[transition-state theory with Eckart tunneling on ωB97M-V//ωB97X-D3(BJ)] TaCl5 + HBr → TaBrCl4 + HCl (gas-phase protonolysis) (remark: this method missed its lab check on rates): log₁₀ of the second-order rate constant (cm³ molecule⁻¹ s⁻¹) in the infinite-pressure limit at 100 °C = -16.3, log₁₀ of the second-order rate constant (cm³ molecule⁻¹ s⁻¹) in the infinite-pressure limit at 200 °C = -15.6, log₁₀ of the second-order rate constant (cm³ molecule⁻¹ s⁻¹) in the infinite-pressure limit at 300 °C = -15.2, log₁₀ of the second-order rate constant (cm³ molecule⁻¹ s⁻¹) in the infinite-pressure limit at 400 °C = -14.8
[transition-state theory with Eckart tunneling on PBE0-D3(BJ)//ωB97X-D3(BJ)] the gas-phase protolysis SiH2I2 + CH3SH → SiH2ISCH3 + HI (remark: the same calculation in ωB97M-V missed its lab check on rates; part of the path wasn't followed, so the barrier may be higher): log₁₀ of the second-order rate constant (cm³ molecule⁻¹ s⁻¹) in the infinite-pressure limit at 100 °C = -21.8, log₁₀ of the second-order rate constant (cm³ molecule⁻¹ s⁻¹) in the infinite-pressure limit at 200 °C = -20.3, log₁₀ of the second-order rate constant (cm³ molecule⁻¹ s⁻¹) in the infinite-pressure limit at 300 °C = -19.2, log₁₀ of the second-order rate constant (cm³ molecule⁻¹ s⁻¹) in the infinite-pressure limit at 400 °C = -18.4
[transition-state theory with Eckart tunneling on ωB97M-V//ωB97X-D3(BJ)] the gas-phase protolysis Si(OCH3)4 + CH3CH2OH → Si(OCH2CH3)(OCH3)3 + CH3OH (remark: this method missed its lab check on rates): log₁₀ of the second-order rate constant (cm³ molecule⁻¹ s⁻¹) in the infinite-pressure limit at 100 °C = -27.6, log₁₀ of the second-order rate constant (cm³ molecule⁻¹ s⁻¹) in the infinite-pressure limit at 200 °C = -25.1, log₁₀ of the second-order rate constant (cm³ molecule⁻¹ s⁻¹) in the infinite-pressure limit at 300 °C = -23.4, log₁₀ of the second-order rate constant (cm³ molecule⁻¹ s⁻¹) in the infinite-pressure limit at 400 °C = -22.2
[transition-state theory with Eckart tunneling on ωB97M-V//ωB97X-D3(BJ)] the gas-phase ligand exchange SnCl2 + Al(C2H5)3 → Sn(C2H5)Cl + Al(C2H5)2Cl (remark: not checked against measurements; in ωB97M-V at 300 °C it's limited by collisions, so only an upper bound; overstated, as the saddle lies below the reactants): log₁₀ of the second-order rate constant (cm³ molecule⁻¹ s⁻¹) in the infinite-pressure limit at 100 °C = -9.6, log₁₀ of the second-order rate constant (cm³ molecule⁻¹ s⁻¹) in the infinite-pressure limit at 200 °C = -9.6, log₁₀ of the second-order rate constant (cm³ molecule⁻¹ s⁻¹) in the infinite-pressure limit at 300 °C = -9.8, log₁₀ of the second-order rate constant (cm³ molecule⁻¹ s⁻¹) in the infinite-pressure limit at 400 °C = -10.4
[transition-state theory with Eckart tunneling on PW6B95-D3(BJ)//ωB97X-D3(BJ)] the gas-phase protolysis VCl4 + CH3OH → V(CH3O)Cl3 + HCl (remark: the same calculation in ωB97M-V missed its lab check on rates): log₁₀ of the second-order rate constant (cm³ molecule⁻¹ s⁻¹) in the infinite-pressure limit at 100 °C = -16.1, log₁₀ of the second-order rate constant (cm³ molecule⁻¹ s⁻¹) in the infinite-pressure limit at 200 °C = -15.6, log₁₀ of the second-order rate constant (cm³ molecule⁻¹ s⁻¹) in the infinite-pressure limit at 300 °C = -15.1, log₁₀ of the second-order rate constant (cm³ molecule⁻¹ s⁻¹) in the infinite-pressure limit at 400 °C = -14.8
[transition-state theory with Eckart tunneling on PBE0-D3(BJ)//ωB97X-D3(BJ)] gas-phase oxidative-addition pathway from Pt(CH3)2(CO)2 + CH3CH2I to Pt(C2H5)(CH3)2I(CO)2 (remark: the same calculation in ωB97M-V missed its lab check on rates; may be far slower at low pressure; backside and radical paths weren't searched): log₁₀ of the second-order rate constant (cm³ molecule⁻¹ s⁻¹) in the infinite-pressure limit at 100 °C = -42.5, log₁₀ of the second-order rate constant (cm³ molecule⁻¹ s⁻¹) in the infinite-pressure limit at 200 °C = -36.7, log₁₀ of the second-order rate constant (cm³ molecule⁻¹ s⁻¹) in the infinite-pressure limit at 300 °C = -32.9, log₁₀ of the second-order rate constant (cm³ molecule⁻¹ s⁻¹) in the infinite-pressure limit at 400 °C = -30.2
[transition-state theory with Eckart tunneling on PW6B95-D3(BJ)//ωB97X-D3(BJ)] the gas-phase ligand exchange Ir(Me-amd)(CO)2 + AlCl3 → IrCl(CO)2 + Al(Me-amd)Cl2, Me-amd: N,N'-dimethylacetamidinate (remark: not checked against measurements; in ωB97M-V at 300 °C it's limited by collisions, so only an upper bound; overstated, as the saddle lies below the reactants; the pair may be trapped as a complex): log₁₀ of the second-order rate constant (cm³ molecule⁻¹ s⁻¹) in the infinite-pressure limit at 100 °C = -9.7, log₁₀ of the second-order rate constant (cm³ molecule⁻¹ s⁻¹) in the infinite-pressure limit at 200 °C = -9.6, log₁₀ of the second-order rate constant (cm³ molecule⁻¹ s⁻¹) in the infinite-pressure limit at 300 °C = -9.6, log₁₀ of the second-order rate constant (cm³ molecule⁻¹ s⁻¹) in the infinite-pressure limit at 400 °C = -9.6
[transition-state theory with Eckart tunneling on ωB97M-V//ωB97X-D3(BJ)] the gas-phase abstraction Sc(MeCp)3 + CH3 → Sc(cyclo[C(CH2)CHCHCHCH])(MeCp)2 + CH4 (remark: not checked against measurements): log₁₀ of the second-order rate constant (cm³ molecule⁻¹ s⁻¹) in the infinite-pressure limit at 100 °C = -18.1, log₁₀ of the second-order rate constant (cm³ molecule⁻¹ s⁻¹) in the infinite-pressure limit at 200 °C = -17.2, log₁₀ of the second-order rate constant (cm³ molecule⁻¹ s⁻¹) in the infinite-pressure limit at 300 °C = -16.6, log₁₀ of the second-order rate constant (cm³ molecule⁻¹ s⁻¹) in the infinite-pressure limit at 400 °C = -16.0
[transition-state theory with Eckart tunneling on r2SCAN-D4//ωB97X-D3(BJ)] gas-phase [Cu(iPr-amd)] + O ⟶ [Cu(CH3CH(CH2)NC(CH3)NCH(CH3)CH3)] + OH, iPr-amd: N,N'-diisopropylacetamidinate (remark: not checked against measurements; in ωB97M-V at 300 °C it's limited by collisions, so only an upper bound; overstated, as the saddle lies below the reactants; the pair may be trapped as a complex): log₁₀ of the second-order rate constant (cm³ molecule⁻¹ s⁻¹) in the infinite-pressure limit at 100 °C = -9.2, log₁₀ of the second-order rate constant (cm³ molecule⁻¹ s⁻¹) in the infinite-pressure limit at 200 °C = -9.2, log₁₀ of the second-order rate constant (cm³ molecule⁻¹ s⁻¹) in the infinite-pressure limit at 300 °C = -9.1, log₁₀ of the second-order rate constant (cm³ molecule⁻¹ s⁻¹) in the infinite-pressure limit at 400 °C = -9.1
[transition-state theory with Eckart tunneling on ωB97M-V//ωB97X-D3(BJ)] the gas-phase protolysis W(CH3O)Cl4 + CH3OH → W(CH3O)2Cl3 + HCl (remark: this method missed its lab check on rates; overstated, as the saddle lies below the reactants; strong spin-orbit coupling is left out): log₁₀ of the second-order rate constant (cm³ molecule⁻¹ s⁻¹) in the infinite-pressure limit at 100 °C = -12.5, log₁₀ of the second-order rate constant (cm³ molecule⁻¹ s⁻¹) in the infinite-pressure limit at 200 °C = -13.0, log₁₀ of the second-order rate constant (cm³ molecule⁻¹ s⁻¹) in the infinite-pressure limit at 300 °C = -13.3, log₁₀ of the second-order rate constant (cm³ molecule⁻¹ s⁻¹) in the infinite-pressure limit at 400 °C = -13.4
[transition-state theory with Eckart tunneling on PBE0-D3(BJ)//ωB97X-D3(BJ)] ligand redistribution MoO2Br2(g) + GeH4(g) → MoH(O)2Br(g) + GeH3Br(g) (remark: not checked against measurements): log₁₀ of the second-order rate constant (cm³ molecule⁻¹ s⁻¹) in the infinite-pressure limit at 100 °C = -29.4, log₁₀ of the second-order rate constant (cm³ molecule⁻¹ s⁻¹) in the infinite-pressure limit at 200 °C = -26.0, log₁₀ of the second-order rate constant (cm³ molecule⁻¹ s⁻¹) in the infinite-pressure limit at 300 °C = -23.7, log₁₀ of the second-order rate constant (cm³ molecule⁻¹ s⁻¹) in the infinite-pressure limit at 400 °C = -22.1
[transition-state theory with Eckart tunneling on CCSD(T)//ωB97X-D3(BJ)] vapor-phase conversion of Pt(CH3)2(CO)2 and OH into Pt(CH2)(CH3)(CO)2 and H2O by an abstraction mechanism (remark: not checked against measurements; overstated, as the saddle lies below the reactants; its basis overbinds saddles with such heavy atoms, so the barrier is probably too low): log₁₀ of the second-order rate constant (cm³ molecule⁻¹ s⁻¹) in the infinite-pressure limit at 100 °C = -13.0, log₁₀ of the second-order rate constant (cm³ molecule⁻¹ s⁻¹) in the infinite-pressure limit at 200 °C = -12.9, log₁₀ of the second-order rate constant (cm³ molecule⁻¹ s⁻¹) in the infinite-pressure limit at 300 °C = -12.8, log₁₀ of the second-order rate constant (cm³ molecule⁻¹ s⁻¹) in the infinite-pressure limit at 400 °C = -12.7